Within DFT (PBEsol), randomly distributed Sn_Ru substitutional defects in Ru (space group No. 194) (6.2 for every 100 atomic sites of the perfect crystal) is found to have a d_min(Sn–Sn) of 2.86 Å, a closest Sn···Ru contact of 2.63 Å and a d_min(Ru–Ru) of 2.52 Å.